DFT results

r²SCAN with HSE06 band edges predicts that the point defect V_{Bi} in DyNiBi (space group F-43m) (in the growth that favours it most) has an E_form (EF at midgap) of 3.60 eV.

r²SCAN with HSE06 band edges gives the point defect Cu_{i} in cubic copper nitride (in equilibrium with the phases into which the crystal would decompose) an E_form (EF at midgap) of -0.19 eV.

r²SCAN with HSE06 band edges gives the point defect N_{Te} in Cu2HgSiTe2S2 (space group C2) (in the growth that favours it most) an E_form (EF at midgap) of 3.22 eV.

r²SCAN with HSE06 band edges predicts that the point defect V_{O} in monoclinic dysprosium oxide (site 4i at 0.03 0 0.66, in the growth that favours it most) has an E_form (EF at midgap) of -1.79 eV.